Computed values

LAK on r2SCAN geometries run on melt-quenched amorphous InGaZnO4 (quench rate 270 K/ps), Ga atom (bonded to 4 O at 1.82 to 1.87 Å), pristine structure from quench run 3 (remark: such values missed their lab check; a learned potential made the glass) finished: nuclear quadrupole coupling constant C_Q of ⁷¹Ga = 8.4 MHz